formula  space group  case  functional  remark  result
rhombohedral K₂CdSnI₆  R3  under biaxial strain of +2% in the (0001) plane  MGGAC  -  directionally averaged hole effective mass (harmonic mean) 0.860 m0
hexagonal Hf₂InP  P6₃/mmc  under biaxial strain of -0.75% in the (0001) plane  PET-OMAD-S (machine-learned potential)  -  total energy per atom referenced to zero strain 1.171 meV atom⁻¹; mean in-plane stress σ∥ (positive = tensile) -1.223 GPa
monoclinic Ag₂InGaSeTe₃  Cm  Cm-ordered, unlike-pair fraction 67%  PBEsol  -  atomic volume 30 A^3/atom
CeCo3B2  P6/mmm  -  PBEsol+SOC  -  DOS within ~0.2 eV of EF 0.561 states/eV per atom
tetragonal Hf₅Cd₄Al  P4/mmm  -  PBEsol  -  atomic volume 20 A^3/atom
tetragonal Tl₂VSCl₅  I4mm  -  HSE06  -  ΔHf -1.0 eV/atom
orthorhombic B₃AlSb₄  Amm2  -  PET-OMat-S (machine-learned potential)  -  lowest zone-center optical phonon frequency (negative if imaginary) 51.92 cm^-1
orthorhombic SrMg₂Pt  Cmcm  -  LDA  doubtful: the k-mesh, or the interpolation on it, may be too coarse  DOS within ~0.2 eV of EF 0.564 states/eV per atom
rhombohedral Nb₇Rh₆  R3̄m  -  r²SCAN  -  ΔHf -0.4 eV/atom
tetragonal MgAt₂  I4̄2d  -  PBEsol  -  atomic volume 43 A^3/atom
monoclinic PbVO₃  P2₁/m  AFM, alternating (010) planes  mBJ  -  net magnetic moment μ 0.0 Bohr magnetons per atom
kesterite-type Cu₂ZnSiS₄  -  -  r²SCAN  -  CBM effective mass 0.24 m0
triclinic In₈GaSi  P1  -  HSE06  -  theoretical band gap 0.0 eV
TiMnIrNi  P42/mmc  on the lattice of TiMnIrRu  r²SCAN  -  DOS within ~0.2 eV of EF 0.706 states/eV per atom; spin polarization near the Fermi level -37.21 %; C11 240.9 GPa; C12 59.54 GPa; C13 174.9 GPa; C33 195.2 GPa
LiCd2AlSe4  I-4  -  PBEsol  -  K0 45 GPa
tetragonal MnFe₃  P4/mmm  -  LDA  -  net magnetic moment μ 1.7 Bohr magnetons per atom
rhombohedral HfAlS₂  R3̄m  -  HSE06  doubtful: it includes the strain energy of another functional's geometry  ΔHf -1.0 eV/atom
tetragonal USiS  P4/nmm  under biaxial strain of +2.4% in the (001) plane, other dimensions fixed  PBEsol  -  net magnetic moment μ 0.6 Bohr magnetons per atom
orthorhombic Ba₆HfSn₃O₁₄  Amm2  -  WC  doubtful: it includes the strain energy of another functional's geometry  ΔHf -2.7 eV/atom
monoclinic Mg₂Mn₂S₃Se  Cm  +3% axial strain along [001] at fixed cross-section  TASK  -  largest on-site spin moment 4.529 Bohr magnetons
orthorhombic Cd₂Zn₂SeTe₃  Pmm2  -  PET-OMat-S+D3(BJ) (machine-learned potential)  -  aggregate shear-wave velocity VS 1.745 km/s; Debye temperature (elastic) 188.0 K
tetragonal Ga₂Se₂Te  I4₁md  -  HSE06  -  theoretical band gap 2.7 eV
tetragonal Sc₆Pd₂Ga₃Sn  I4mm  -  r2SCAN-L  -  DOS within ~0.4 eV of EF 0.706 states/eV per atom
Ag2CdSiSTe3  Cm  -  r²SCAN  -  ΔHf -0.3 eV/atom